Computed values

| Crystal | Space group | Case | Theory | Density of states within about 0.2 eV of the Fermi level [states/eV per atom] |
|---|---|---|---|---|
| WReS4 | Cm | sheet, 1 layer | DFT-r2SCAN | 0.511 |
| YNiGe₂ | Cmcm, no. 63 | (100) surface, 10.1-Å-thick slab | HSE03 | 0.468 |